{"formula": "O2 on Pt(111), bare", "xc": "r²SCAN (our DFT code, layers: 4)", "energy barrier for O₂ dissociation [eV]": 0.00, "energy of dissociative adsorption of O₂ [eV]": -2.29, "work function before O₂ adsorption [eV]": 5.71}
{"formula": "O₂ on the molybdenum (110) surface at an oxygen coverage of 3/8 monolayer (oxygen placed away from the pair)", "xc": "BEEF-vdW (Quantum ESPRESSO)", "energy barrier for O₂ dissociation [eV]": 0.00, "energy of dissociative adsorption of O₂ [eV]": -6.99, "work function before O₂ adsorption [eV]": 5.34}
{"formula": "O₂/Ir(111) system at 1/2 ML O precoverage", "xc": "the mean of r²SCAN and BEEF-vdW", "energy barrier for O₂ dissociation [eV]": 0.48, "energy of dissociative adsorption of O₂ [eV]": -1.17, "work function before O₂ adsorption [eV]": 6.22}
{"formula": "O₂ on a Mo monolayer on W(110) with 3/8 ML of preadsorbed O next to the pair", "xc": "BEEF-vdW (Quantum ESPRESSO, free layers: 2, k points: 12, layers: 4)", "energy barrier for O₂ dissociation [eV]": 0.00, "energy of dissociative adsorption of O₂ [eV]": -7.12, "work function before O₂ adsorption [eV]": 5.20}
{"formula": "O2 on Rh(111) at -2% strain, with oxygen at 1/4 ML", "xc": "r²SCAN (our DFT code, free layers: 2, k points: 12, layers: 4)", "energy barrier for O₂ dissociation [eV]": 0.00, "energy of dissociative adsorption of O₂ [eV]": -2.80, "work function before O₂ adsorption [eV]": 5.82}
{"formula": "O₂/Ru(0001) system at 1/4 ML O precoverage", "xc": "HSE06 (VASP)", "energy barrier for O₂ dissociation [eV]": 0.00, "energy of dissociative adsorption of O₂ [eV]": -3.62, "work function before O₂ adsorption [eV]": 5.18}
{"formula": "O₂ on the cobalt (0001) surface at an oxygen coverage of 3/8 monolayer (oxygen placed away from the pair)", "xc": "HSE06 (our DFT code)", "energy barrier for O₂ dissociation [eV]": 0.17, "energy of dissociative adsorption of O₂ [eV]": -1.53, "work function before O₂ adsorption [eV]": 6.25}